[r2SCAN meta-GGA] nickel monosilicide (#62), Ge_i center (remark: not checked against measurements; it pushes an atom of Si off its site): solution energy (against bulk Ge) = 3.53 eV
[r2SCAN+rVV10 on r2SCAN geometries] one extra Ru atom in 7% F fluorosilicate glass (SiOF), charge +1, Fermi level at mid-gap, mean over cells' lowest sites (remark: not checked against measurements; the glass is a bond-switching model): solution energy (against bulk Ru) = 4.68 eV, solution energy (against a free Ru atom) = -1.99 eV
[r2SCAN meta-GGA] Mo2C (Pbcn), Co on C's site, rich limits set by the pure elements or spontaneous vacancies, ignoring other compounds (remark: not checked against measurements): solution energy (Mo-rich, Co from bulk Co) = 3.54 eV, solution energy (C-rich, Co from bulk Co) = 4.05 eV
[rev-vdW-DF2 on r2SCAN+rVV10 geometries] porous methylated silica glass (SiCOH) containing two CH3 groups per three Si (modeled by Si27C18O45H54), one HCl molecule, at one cell's lowest site, centred 3.01 Å from the nearest atom of the undisturbed glass, closest contact H to O 1.78 Å (remark: not checked against measurements; the glass is a bond-switching model): solution energy (from the free gas, negative if bound) = -0.44 eV
[PBEsol on r2SCAN geometries] single interstitial Ga atom in a-Si2N2O, charge 0, mean over cells' lowest sites (remark: not checked against measurements; a learned potential made the glass; the guest binds to a flaw of the glass in some cells; an electronic state is unsure): solution energy (against bulk Ga) = 1.48 eV, solution energy (against a free Ga atom) = -1.59 eV
[RPBE on rescaled r2SCAN geometries] Ni3Al (Pm-3m), Cl trapped at a vacancy of Al, Cl next to 12 Ni, including the vacancy's formation, Cl taken from Cl2 gas, removed Al referred to the pure element (remark: not checked against measurements; run without spin, though r2SCAN would give the crystal moments): solution energy (without zero-point energy) = 4.21 eV, solution energy (with zero-point energy from r2SCAN) = 4.22 eV
[r2SCAN on r2SCAN+rVV10 geometries] amorphous Si3N4, one Kr atom, at one cell's lowest site, centred 2.24 Å from the nearest atom of the undisturbed glass, closest contact Kr to N 2.58 Å (remark: not checked against measurements; a learned potential made the glass): solution energy (from the free gas, negative if bound) = 3.99 eV
[r2SCAN meta-GGA] RuSi (Pm-3m), O trapped at a vacancy of Ru, O next to 2 Si and 1 Ru, including the vacancy's formation, O taken from H2O with release of H2, removed Ru referred to the pure element (remark: not checked against measurements): solution energy (without zero-point energy) = 3.67 eV, solution energy (with zero-point energy) = 3.45 eV
[PBEsol on r2SCAN geometries] single interstitial Al atom in a-NbN, relaxed from the largest voids, mean over sites (remark: not checked against measurements; a learned potential made the glass; the glass settled further at some sites): solution energy (against bulk Al) = -0.30 eV
[PBEsol on r2SCAN geometries] single Al impurity atom in a bond-switched amorphous SiO2 network at ordinary density, charge 0, mean over cells' lowest sites (remark: not checked against measurements; the glass is a bond-switching model): solution energy (against bulk Al) = 2.00 eV, solution energy (against a free Al atom) = -1.81 eV
[r2SCAN meta-GGA] Rh (Fm-3m), W on Rh's site (remark: not checked against measurements): solution energy (against bulk W) = -1.12 eV
[r2SCAN meta-GGA] an extra K atom in amorphous Ti37Al27C36, relaxed from the largest voids, mean over sites (remark: not checked against measurements; a learned potential made the glass; the glass settled further at some sites): solution energy (against bulk K) = 2.91 eV